DFT results

Within r2SCAN+rVV10, LaNi$_{4}$Sn$_{2}$ in I4/mcm, tetragonal is found to have a calculated energy band gap of 0.00 eV.